DFT results

YAG (yttrium aluminium garnet), magnesium substituting for yttrium (Mg_{Y})
functional: r²SCAN with HSE06 band edges
remark: further charges may be stable
no. of unpaired electrons for defect charge +1: 0.00
no. of unpaired electrons for defect charge 0: 1
no. of unpaired electrons for defect charge -1: 0.00

Ag5(PO4)Se in P4/nmm, fluorine substituting for selenium (F_{Se})
functional: r²SCAN with HSE06 band edges
no. of unpaired electrons for defect charge +1: 0.00
no. of unpaired electrons for defect charge 0: 1
no. of unpaired electrons for defect charge -1: 0.00